{"compound": "Mn₆NiRh", "space_group": "P4/mmm", "method": "r²SCAN", "atomic volume [Å^3/atom]": 13.4}
{"compound": "K2TeF6", "space_group": "P42/mnm", "method": "r²SCAN", "atomic volume [Å^3/atom]": 20.1}
{"compound": "CaLa₃Te₄", "space_group": "Cmmm", "method": "r2SCAN+rVV10", "atomic volume [Å^3/atom]": 33.2}
{"compound": "LaAgSe2", "space_group": "P-421m", "method": "r2SCAN+rVV10", "atomic volume [Å^3/atom]": 27.5}
{"compound": "Cs₂Rb₄Au₂O", "space_group": "I4/mmm", "method": "r²SCAN", "atomic volume [Å^3/atom]": 41.4}
{"compound": "SmNiSb", "space_group": "F-43m", "method": "r²SCAN", "atomic volume [Å^3/atom]": 22.0}
{"compound": "HfCoPt₆", "space_group": "P4/mmm", "method": "r²SCAN", "atomic volume [Å^3/atom]": 15.3}
{"compound": "Co₂Pd₅Pt₄", "space_group": "P2/m", "method": "r²SCAN", "atomic volume [Å^3/atom]": 14.7}